crystal; case; functional; remark; result
CH3CH2I* → C2H5* + I* on Cp-precovered Ru(0001) (1.9 Cp/nm²); periodic surface cell of 1.59 square nanometres; rev-vdW-DF2; not checked against measurements; reaction energy for separately adsorbed reactants and products -1.40 eV
hydrogen-terminated Si0.5Ge0.5 (100) in the 2×1 reconstruction with singly capped dimer atoms; recoil ejection of GeH from the surface, surface-normal impulse toward the vacuum on all of GeH, linked to the slab by 3 Ge–Si bonds, its Ge located 1.49 Å below the uppermost atom, 1.22 nm² cell at 0 K; r2SCAN molecular dynamics; not checked against measurements; "minimum recoil kinetic energy needed to escape the surface 9.57 eV; recoil threshold energy normalised by the frozen-atom removal energy 1.49"
bixbyite scandium sesquioxide; silicon at an interstitial site, best-case growth conditions for incorporation, μ_Si = 0 eV with the elemental standard state as zero; r2SCAN with HSE06 band edges; "a lower state may be missing; not checked against measurements"; defect formation energy at the valence band maximum (q = +1) 1.25 eV
wurtzite gallium mononitride; phosphorus at an interstitial site, charge-neutral paramagnetic centers with 1 unpaired electron, N_def = 1×10^20 cm^-3; HSE06 (partly with r2SCAN force constants) + T-matrix and Boltzmann transport; "the same calculation in r2SCAN missed its lab check; leaves out scattering by the defect's spin or reorientation; from a small supercell, whose images affect the defect strongly"; "average rate of phonon scattering by defects at 1 THz 0.19 ns⁻¹; average rate of phonon scattering by defects at 1.5 THz 1.1 ns⁻¹; average rate of phonon scattering by defects at 2 THz 4.5 ns⁻¹; average rate of phonon scattering by defects at 3 THz 66 ns⁻¹; average rate of phonon scattering by defects at 4 THz 140 ns⁻¹; average rate of phonon scattering by defects at 6 THz 91 ns⁻¹"
As substituting for Si at the metastable form of the coincidence interface of Si-terminated NiSi2(111) with O-terminated α-quartz SiO2(0001); one solute atom per 0.88 nm², matched at 7:4 surface cells, rotated by 19.1°, SiO2 strained by 2.4% and 2.4%; r2SCAN; "not checked against measurements; an idealized interface, with no sites tried inside the SiO2; the partner has distorted; the clean interface may be only metastable"; segregation energy at the most stable site, relative to a substitutional site in bulk NiSi2 (negative = favorable segregation) -1.33 eV
α-cristobalite SiO2(101) with 4.9 NH2 per nm²; etch step (*O)3Si(NH2) + H2O(g) → (*O)3Si(OH) + NH3(g) (H2O replacing NH2), 1.63 nm² cell; transition-state theory on HSE06-D3(BJ)//r2SCAN+rVV10; "r2SCAN+rVV10 missed its lab check on barriers; the surface is metastable, as it has a lower form"; "log₁₀[r(1 Torr, 25 °C)/s⁻¹] for reaction from the gas phase (r per free site) -14.2; log₁₀[r(1 Torr, 250 °C)/s⁻¹] for reaction from the gas phase (r per free site) -7.4; log₁₀[r(1 Torr, 600 °C)/s⁻¹] for reaction from the gas phase (r per free site) -3.7; base-10 logarithm of the first-order rate constant in s⁻¹ for reaction of the adsorbed reactant at 25 °C -11.9; base-10 logarithm of the first-order rate constant in s⁻¹ for reaction of the adsorbed reactant at 250 °C -1.8; base-10 logarithm of the first-order rate constant in s⁻¹ for reaction of the adsorbed reactant at 600 °C 3.5"
ferroelectric o-phase (Pca21) ZrO2 (111) layer between two grounded Ru (0001) contacts; 6 cation planes thick, hcp Ru strained to fit the film, abrupt single-domain model, polarization counted from cubic fluorite, with 1/2 N added for each outermost cation at its top interface, polarized toward the top interface, at the interface that the polarization points away from; r2SCAN+rVV10; not checked against measurements; "N_contacts/A for O(film)–Ru(electrode) 10.9 per nm²; min. contact length (film O to electrode Ru) 1.98 angstrom; mean contact distance between the film's oxygen and the electrode's ruthenium atoms 2.17 angstrom; N_contacts/A for Zr(film)–Ru(electrode) 32.8 per nm²; min. contact length (film Zr to electrode Ru) 2.97 angstrom; mean contact distance between the film's zirconium and the electrode's ruthenium atoms 3.45 angstrom"
reaction of HF with Ga(OH)2(H2O)–AsH2 (model compound for GaAs) that cleaves the Ga–As linkage in aqueous solution; 4 additional explicit water molecules, 1 M etchant, pathway in which the metal first binds the incoming group; PBE0-D3(BJ)/SMD//B3LYP-D4; "this method missed its lab check; in ωB97M-V/SMD it lies below a neighboring minimum, so is no barrier from that side; includes the metal's uptake of water; the metal may hold too few waters"; ΔG‡ for Ga-As bond cleavage via TS3 measured from the separated reactants at 25 °C 7.5 kJ/mol